| Compound | Space group | Theory | Remark | Average of the 3 shortest interatomic distances from the Sr site [Å] |
|---|---|---|---|---|
| SrZnOS | P63mc | r2SCAN | doubtful: two programs disagree under PBEsol | 2.395 |